Calculations on Sc3Pd4In (No. 229) with DFT-r2SCAN yield a shear modulus μ of 35 GPa and a modulus of elasticity of 97 GPa.